DFT results

When CHfZr (C2/m, no. 12) (partner: sapphire(0001), face: (1 0 0)) is calculated with a learned potential, on a structure that it relaxed and DFT didn't, the work of adhesion to the (0001) sapphire surface by machine-learned force field (MLFF-optimised structure, not DFT-optimised) is 1.15 J/m^2.